According to DD-PBE0, amorphous indium gallium zinc oxide (In:Ga:Zn = 4:2:3 in atomic ratio) with interstitial hydrogen (average over sites, Fermi energy at the conduction band bottom, with respect to ½H2) (remark: a learned potential made the glass; not checked against measurements) has a formation energy at charge +1 of -0.46 eV and a defect formation energy ΔEf(q = -1) with q = -1 limited to hydride geometries of 0.84 eV. At the optB88-vdW//rev-vdW-DF2 level, the reaction Hf(N(CH3)2)2(NH)* → Hf(HN(CH3)2)(N(CH3)2)N* on Hf/N-terminated HfN(100) (remark: the same calculation in rev-vdW-DF2 missed its lab check; the program warned about an electronic state) shows an activation barrier relative to the adsorbed reactant of 1.92 eV.